Simulation summary

1. Tl<sub>2</sub>WO<sub>4</sub> in P-3m1, No. 164: r2SCAN+rVV10 total magnetic moment per atom 0.0 μB/atom
2. La<sub>2</sub>Hf<sub>5</sub>Be<sub>12</sub> in R-3m, No. 166: r²SCAN total magnetic moment per atom 0.0 μB/atom
3. Tb<sub>3</sub>Ni<sub>4</sub>Cd<sub>2</sub> in R3m, No. 160: r²SCAN (remark: 4f moments left out) total magnetic moment per atom 0.0 μB/atom
4. CsRh2S2 in I4/mmm: GGA-PBE total magnetic moment per atom 0.0 μB/atom
5. RbYCu<sub>2</sub>Sb<sub>2</sub> in P-3m1, No. 164: r²SCAN total magnetic moment per atom 0.0 μB/atom
6. Zr<sub>2</sub>GaGeN in P3m1, No. 156: r²SCAN total magnetic moment per atom 0.0 μB/atom
7. TlCdZrF<sub>7</sub> in Cmcm, No. 63: r²SCAN total magnetic moment per atom 0.0 μB/atom
8. LuSbTe in P4/nmm: r2SCAN+rVV10 total magnetic moment per atom 0.0 μB/atom
9. LaHfIr2 in Cmcm: r2SCAN+rVV10 total magnetic moment per atom 0.0 μB/atom
10. LiNb<sub>2</sub>CS<sub>2</sub> in P-3m1, No. 164: r²SCAN total magnetic moment per atom 0.0 μB/atom
11. rock-salt ErP: r²SCAN (remark: 4f moments left out) total magnetic moment per atom 0.0 μB/atom
12. LuNiAl<sub>4</sub> in Cmcm, No. 63: r²SCAN total magnetic moment per atom 0.0 μB/atom
13. NbBS in R-3m, No. 166: r²SCAN total magnetic moment per atom 0.0 μB/atom
14. ScZr2Po6 in P-31m: r2SCAN+rVV10 total magnetic moment per atom 0.0 μB/atom
15. Cs2Ni3Se4 in Fmmm: GGA-PBE total magnetic moment per atom 0.0 μB/atom
16. Sr2PCl in Fd-3m: r2SCAN+rVV10 total magnetic moment per atom 0.0 μB/atom
17. NdRh2Si2 in I4/mmm: r²SCAN (remark: 4f moments left out) total magnetic moment per atom 0.0 μB/atom
18. Ba<sub>2</sub>BiScO<sub>6</sub> in Fm-3m, No. 225: r²SCAN total magnetic moment per atom 0.0 μB/atom
19. TlGaF<sub>6</sub> in Pmmm, No. 47: optB86b-vdW total magnetic moment per atom 0.0 μB/atom
20. TiAl3-type TaGa<sub>3</sub>: r²SCAN total magnetic moment per atom 0.0 μB/atom
21. PdTl<sub>2</sub> in Fm-3m, No. 225: r2SCAN+rVV10 total magnetic moment per atom 0.0 μB/atom
22. CdW<sub>2</sub>O<sub>2</sub>S<sub>5</sub> in C2, No. 5: r2SCAN+D4 total magnetic moment per atom 0.0 μB/atom
23. half-Heusler ZrNiSn: r2SCAN+rVV10 total magnetic moment per atom 0.0 μB/atom
24. TlCuO in C2/m, No. 12: r2SCAN+rVV10 total magnetic moment per atom 0.0 μB/atom